Q: What does DFT (r2SCAN) give for a (1 1 0)-oriented Pt4AuCu surface [P4/mmm, tetragonal] (d_slab = 5.9 Å)?
A: The density of states within about 0.2 eV of the Fermi energy is 1.069 states/eV per atom.

Q: What does DFT (LDA) give for RhSn4 [P4/nbm, tetragonal]?
A: The density of states within about 0.2 eV of the Fermi energy is 0.385 states/eV per atom.

Task: estimate the DFT (r2SCAN) result for V4W3 [I4/mmm].
Answer: density of states within about 0.2 eV of the Fermi energy 0.991 states/eV per atom

Task: estimate the DFT-PBEsol result for a (1 0 0)-oriented AuAg8 surface [I4/mmm, tetragonal] (d_slab = 8.6 Å).
Answer: density of states within about 0.2 eV of the Fermi energy 0.318 states/eV per atom

Task: estimate the TM result for the (110) surface of YAuAgIn [F-43m] (9.7 Å film).
Answer: density of states within about 0.2 eV of the Fermi energy 0.563 states/eV per atom

Q: What does BLYP give for La2Ir2Ni [Immm, orthorhombic]?
A: The density of states within about 0.2 eV of the Fermi energy is 0.563 states/eV per atom.

Q: What does HSEsol give for a (100) thin film of CaPdAuGa2 (roughly 8 angstroms thick, using the ordered phase's crystallographic axes, outermost gold atoms replaced by copper)?
A: The density of states within about 0.2 eV of the Fermi energy is 0.454 states/eV per atom.

Task: estimate the MS0 result for Ga3AlN2As2 [Cm, monoclinic].
Answer: density of states within about 0.2 eV of the Fermi energy 0.111 states/eV per atom

Task: estimate the hybrid DFT (HSE06) result for a (0001) film of Mn2Ga2Si (about 10 Å thick (on the ordered crystal's own axes), with Al for the outermost Ga).
Answer: density of states within about 0.2 eV of the Fermi energy 0.332 states/eV per atom, spin polarization near E_F -52.75 % and highest spin magnetic moment among all atomic sites 3.689 μB

Task: estimate the DFT (r2SCAN) result for a (0 0 1)-oriented MgAuAg3 surface [Cmcm, orthorhombic] (d_slab = 8.1 Å).
Answer: density of states within about 0.2 eV of the Fermi energy 0.335 states/eV per atom

Q: What does DFT (r2SCAN) give for PdNi2Sn4 [C2/m, monoclinic]?
A: The density of states within about 0.2 eV of the Fermi energy is 0.362 states/eV per atom.

Task: estimate the DFT-PBEsol result for a (0 1 0)-oriented CrPdAs surface [Pnma, orthorhombic] (d_slab = 5.7 Å).
Answer: density of states within about 0.2 eV of the Fermi energy 0.555 states/eV per atom, spin polarization near E_F 32.35 % and highest spin magnetic moment among all atomic sites 3.184 μB

Q: What does DFT (r2SCAN) give for a (1 0 0)-oriented Mg2B surface [C2/m, monoclinic] (d_slab = 10.8 Å)?
A: The density of states within about 0.2 eV of the Fermi energy is 0.271 states/eV per atom.

Q: What does DFT (r2SCAN) give for a (11-20)-oriented MnFe2Ni surface [P3m1, trigonal] (d_slab = 3.7 Å)?
A: The density of states within about 0.2 eV of the Fermi energy is 0.680 states/eV per atom, the spin polarization near E_F is -54.39 % and the highest spin magnetic moment among all atomic sites is 4.157 μB.

Task: estimate the DFT (LDA) result for Co2PtNi2 [R-3m, rhombohedral].
Answer: density of states within about 0.2 eV of the Fermi energy 1.285 states/eV per atom, spin polarization near E_F -73.19 % and highest spin magnetic moment among all atomic sites 1.710 μB

Task: estimate the DFT (r2SCAN) result for a (11-20)-oriented LaAu2AgAl2 surface [P-3m1, trigonal] (d_slab = 11.0 Å).
Answer: density of states within about 0.2 eV of the Fermi energy 0.465 states/eV per atom

Task: estimate the hybrid DFT (HSE06) result for a (0 1 0)-oriented Sc2CoSi2 surface [C2/m, monoclinic] (d_slab = 5.9 Å).
Answer: density of states within about 0.2 eV of the Fermi energy 0.502 states/eV per atom

Q: What does DFT (r2SCAN) give for a (110) thin film of YZr2Ga (roughly 8 angstroms thick, using the ordered phase's crystallographic axes, outermost zirconium atoms replaced by tantalum)?
A: The density of states within about 0.2 eV of the Fermi energy is 1.174 states/eV per atom.

Task: estimate the DFT (r2SCAN) result for Ag2Al [C2/c, monoclinic].
Answer: density of states within about 0.2 eV of the Fermi energy 0.294 states/eV per atom

Q: What does hybrid DFT (HSE06) give for a two-dimensional (2D) nanosheet of NbFe2Te3 [P2_1/m, monoclinic] (1L)?
A: The density of states within about 0.2 eV of the Fermi energy is 0.148 states/eV per atom, the spin polarization near E_F is -30.60 % and the highest spin magnetic moment among all atomic sites is 3.154 μB.

Q: What does MS-B86bl give for the (100) surface of SrAg3Ga [I4mm] (9.4 Å film) (remark: doubtful)?
A: The density of states within about 0.2 eV of the Fermi energy is 0.365 states/eV per atom.

Q: What does HSE12s give for the (100) surface of CaZn3Ge2 [C2/m] (14.4 Å film)?
A: The density of states within about 0.2 eV of the Fermi energy is 0.284 states/eV per atom.

Q: What does DFT-PBEsol give for the (110) surface of CaZrIr2 [P4/mmm] (11.4 Å film)?
A: The density of states within about 0.2 eV of the Fermi energy is 0.839 states/eV per atom.

Q: What does DFT-PBEsol give for a (10-10)-oriented WMoRu6 surface [P-3m1, trigonal] (d_slab = 9.4 Å)?
A: The density of states within about 0.2 eV of the Fermi energy is 0.932 states/eV per atom.